- C12H13ClN2O [Pmn2_1]: HSE06 calculated direct band gap 3.86 eV, calculated Eg^SOC 3.85 eV
- Bi2GdO4I [P4/mmm]: HSE06 calculated direct band gap 2.61 eV, calculated Eg^SOC 1.70 eV
- Ga2Mo3O12 [Pbcn]: HSE06 calculated direct band gap 5.35 eV, calculated Eg^SOC 5.28 eV
- Ca3Cu3(AsO4)4 [C2]: r2SCAN calculated direct band gap 1.51 eV
- LiBH2 [Cm]: r2SCAN calculated direct band gap 3.05 eV
- WCrN2 [Amm2]: HSE06 calculated direct band gap 0.06 eV
- Hf3PdS6 [R-3]: HSE06 calculated direct band gap 0.10 eV, calculated Eg^SOC 0.09 eV, calculated smallest direct gap including spin–orbit coupling (SOC) 0.09 eV
- BiSr2BaO6 [P2_1/c]: HSE06 calculated direct band gap 0.12 eV
- PdKF4 [Cmcm]: HSE06 calculated direct band gap 2.46 eV
- MoMnTeO6 [P2_12_12]: HSE06 calculated direct band gap 3.34 eV, calculated Eg^SOC 3.23 eV
- ZrCrSbO6 [P4_2nm]: HSE06 calculated direct band gap 4.26 eV, calculated Eg^SOC 4.26 eV
- GdFe(CN)6·4H2O [Cmcm]: HSE06 calculated direct band gap 2.85 eV
- Na2AgAlAs2 [Ibam]: HSE06 calculated direct band gap 1.12 eV, calculated Eg^SOC 1.11 eV
- PbCa3Cl8 [R-3m]: r²SCAN+rVV10 calculated direct band gap 4.89 eV, calculated Eg^SOC 3.85 eV
- ordered BCl2I [Pm]: HSE06 calculated direct band gap 4.25 eV, calculated Eg^SOC 3.83 eV, calculated smallest direct gap including spin–orbit coupling (SOC) 4.08 eV
- V3(PO4)2 [P-1]: r²SCAN+U calculated direct band gap 2.16 eV
- FrMoS2O8 [P-3]: HSE06 calculated direct band gap 4.74 eV
- Ti2CaO4 [Pnma]: HSE06 calculated direct band gap 2.30 eV
- K3Mn2Cl7 [I4/mmm]: HSE06 calculated direct band gap 5.61 eV
- GaScS2 [P6_3/mmc]: HSE06 calculated direct band gap 1.95 eV, calculated Eg^SOC 0.99 eV
- stannite ZnCu2SiS4 [I-42m]: HSE06 calculated direct band gap 2.55 eV, calculated Eg^SOC 2.53 eV; vs lab value: ZnCu2SiS4 (wurtz-stannite, Pmn21): smallest direct gap 3.32 eV (300 K); ZnCu2SiS4 (α): band gap 3.0 eV (approximate value)
- Zn3Sr2As2O2 [I4/mmm]: GW (G0W0@r²SCAN) calculated direct band gap 1.77 eV, QP weight at the VBM 0.78, spectral weight of the quasiparticle peak at the CBM 0.80, calculated Eg^SOC 1.62 eV, calculated smallest direct gap including spin–orbit coupling (SOC) 1.68 eV
- Zn2BaH6 [C2/m]: HSE06 calculated direct band gap 4.02 eV, calculated Eg^SOC 3.16 eV
- rhombohedral perovskite AlPrO3: HSE06 (remark: 4f levels left out) calculated direct band gap 5.51 eV
- CuAg2AsSe4 [I-4]: HSE06 calculated direct band gap 0.41 eV, calculated Eg^SOC 0.35 eV, calculated smallest direct gap including spin–orbit coupling (SOC) 0.35 eV
- YPbCsBr6 [P312]: HSE06 calculated direct band gap 4.85 eV, calculated Eg^SOC 3.91 eV, calculated smallest direct gap including spin–orbit coupling (SOC) 3.91 eV
- PuULi2F8 [I-4]: HSE06 calculated direct band gap 1.62 eV
- TiCrCeO6 [P4_2nm]: HSE06 calculated direct band gap 1.70 eV
- RuNa2O4 [P2_1/c]: HSE06 calculated direct band gap 2.45 eV
- C10H14O2 [P2_1]: HSE06 calculated direct band gap 4.89 eV, calculated Eg^SOC 4.89 eV
- Bi3Ba6P [P2_1/c]: HSE06 calculated direct band gap 0.97 eV, calculated Eg^SOC 0.64 eV, calculated smallest direct gap including spin–orbit coupling (SOC) 0.66 eV
- V2PaTl3Se6 [C2/m]: HSE06 calculated direct band gap 1.44 eV, calculated Eg^SOC 1.28 eV